ωB97X-D3(BJ) gives gaseous StBu (name: tert-butanethiyl radical) a least positive Hirshfeld charge on one CH3 group of 0.01 e, a most positive Hirshfeld charge on one CH3 group of 0.03 e, a Hirshfeld charge on the C atom that bears no H of -0.02 e, a Hirshfeld charge on the S atom of -0.04 e, a lowest Hirshfeld spin population on one CH3 group of 0.01 and a highest Hirshfeld spin population on one CH3 group of 0.05. ωB97M-V without VV10//ωB97X-D3(BJ) gives gaseous GaCl3(SMe2) (name: trichloro(dimethyl sulfide)gallium) a dipole moment of 6.34 D. r2SCAN+rVV10 gives a parallel bilayer of PtSe2 on SnS2 in AbC CaB stacking (site order bottom to top, uppercase = anion, coherently strained layers) (remark: not checked against measurements) an energy relative to AbC AbC stacking of 80.28 meV per unit cell, an interlayer spacing between the facing atomic planes of 3.808 Å and an electrostatic potential step (vacuum above minus below) of -49.4 mV. rev-vdW-DF2 gives C₆H₆ on the (110) surface of molybdenum precovered with 11.4 oxygen atoms per nm² (surface cell area 1.75 nm²) (remark: this method missed its lab check on clean surfaces; the layer has a lower arrangement that the search missed) an adsorption energy (negative if bound) of -1.00 eV. r2SCAN-D4//PBE0-D3(BJ) gives the gas-phase reaction SnI → Sn + I (remark: spin-orbit coupling is treated only roughly) a bond dissociation enthalpy at 298 K of 259.7 kJ/mol. scalar-relativistic r2SCAN predicts that an isolated Al⁰–Ti⁰ atom pair (lowest-lying state found, unrestricted orbitals) has a net number of unpaired spins (0.15 Å apart) of 3, a net number of unpaired spins (0.2 Å apart) of 3, a net number of unpaired spins (0.25 Å apart) of 3, a net number of unpaired spins (0.3 Å apart) of 3, a net number of unpaired spins (0.35 Å apart) of 1 and a net number of unpaired spins (0.4 Å apart) of 1. B2GP-PLYP-D3(BJ)//ωB97X-D3(BJ) gives the gas-phase dissociative ionization e⁻ + AsH(vinyl) → AsH⁺ + C2H3 + 2 e⁻ (remark: not checked against measurements) a thermochemical threshold energy at 0 K of 12.47 eV. PBEsol gives polar orthorhombic (Pca21) Hf₀.₅Zr₀.₅O₂ with Pb on 3.12% of the cation sites and compensating vacancies on 1.56% of the O sites (fully relaxed at zero stress, one Zr₁₆Hf₁₅PbO₆₃ special quasirandom structure, uniform switching path that exchanges the polar and spacer layers) (remark: not checked against measurements) an energy of the reversed state relative to the start, with the dopants left in place of 23.7 meV per formula unit and a spontaneous polarization (half the charge switched along c) of 50.3 μC/cm². rev-vdW-DF2 predicts that the reaction 2 PtF6(g) + SiH2I2(g) → Pt2Si(s) + 6 F2(g) + H2(g) + I2(g) (remark: this method missed its lab check, putting depositions too far uphill) has an electronic reaction energy of 14.50 eV, a reaction free energy with each gas at 1 bar (200 °C) of 11.23 eV, a reaction free energy with each gas at 1 bar (300 °C) of 10.59 eV and a reaction free energy with each gas at 1 bar (400 °C) of 9.96 eV. transition-state theory on HSE06-D3(BJ)//r2SCAN+rVV10 gives the reaction [C4H9O3P]H* + MoOCl4 → [C4H9O3P]MoOCl3* + HCl at a full inhibitor layer of butylphosphonic acid (bound by BuPO3H2 + OH* → PC4H10O3* + H2O; 3.4 per nm²), less one molecule per cell, on amorphous SiO2 with 4.1 OH per nm² (1.45 nm² cell, gas at 10 Pa) (remark: not checked against measurements; from a constrained structure, not a true saddle; one patch of a glass that a learned potential made; the products lie above the transition state; the slab has a lower form; with estimated vibrations) a Arrhenius activation energy of the reaction from the adsorbed state (400 °C) of 1.48 eV, a log10 of the rate constant of the reaction from the adsorbed state in s⁻¹ (400 °C) of 2.2 and a log10 of the reaction probability per collision (400 °C) of -6.2. r2SCAN-D4//PBE0-D3(BJ) predicts that the gas-phase reaction Ru(EtCp)(dmpd) + HF → Ru(EtCp)F + Hdmpd (dmpd: 2,4-dimethylpentadienyl) (remark: not checked against measurements) has a reaction enthalpy at 298 K of 157.6 kJ/mol. rev-vdW-DF2 predicts that the reaction SiI2N(C(CH3)(NCH3))(CH3)* → SiIN(C(CH3)(NCH3))(CH3)* + I* on Ni/Si-terminated NiSi(111) (remark: this method missed its lab check) has an activation barrier from the adsorbed reactant of 0.12 eV.